[rev-vdW-DF2] acac adsorbed on Mo(111), acac: acetylacetonate: q_ads (Bader) = -1.66 e, ΔΦ upon adsorption (1 adsorbate per 1.2 nm²) = -0.34 eV, highest harmonic wavenumber of the adsorbate = 3017 cm⁻¹